Within GGA-PBE, In5GaAs4N2 in P1 is found to have an enthalpy of mixing ΔH_mix from the Cm end members In₅GaAs₆ and In₅GaN₆ of 84.51 meV atom⁻¹.